Formula & Space group & Functional & Perceptual lightness L* & CIELAB a* & Yellowness (b*) & CIELAB chroma C* \\
\hline
CaGaGe & #12 & DFT-r2SCAN & 78 & 0.00 & -1 & 1 \\
CaGaPd₂ & #194 & DFT-r2SCAN & 76 & 5 & 2 & 6 \\